Hg2 Mg1 O4 Zn1 (No. 47), external pressure of 4 GPa by DFT (PBE) → electronic density of states near the Fermi level (within about 0.2 eV) 0.152 states/eV per atom